First-principles data

## Zr6C2N (P-31m)
r2SCAN results
magnetization M: 0.16 μB/atom

## VZn₁₅ (P-6m2, #187)
r2SCAN results
magnetization M: 0.00 μB/atom

## VS2 (P63/mmc)
r2SCAN+rVV10 results
magnetization M: 0.31 μB/atom

## TaCo (Pnma, #62)
r2SCAN results
magnetization M: 0.00 μB/atom

## Fe₂Ru₃Ir₇ (Fmmm, #69)
r2SCAN results
magnetization M: 0.00 μB/atom

## AgNiO(AsO₄) (P-1, #2)
r2SCAN+U results
magnetization M: 0.00 μB/atom

## Tl₂Mn₃O₈ (C2/m, #12)
r2SCAN+U results
magnetization M: 0.00 μB/atom

## NiPd₁₂In₃ (P4/mmm, #123)
r2SCAN results
magnetization M: 0.00 μB/atom

## Rb₂NiFeS₄ (Fddd, #70)
r2SCAN+rVV10 results
magnetization M: 0.25 μB/atom

## Na₃TcCl₈ (C222, #21)
r2SCAN+rVV10 results
magnetization M: 0.17 μB/atom

## ZrV2Mo (Immm)
r2SCAN results
magnetization M: 0.00 μB/atom

## CoPtSb₆ (C2/m, #12)
r2SCAN+rVV10 results
magnetization M: 0.10 μB/atom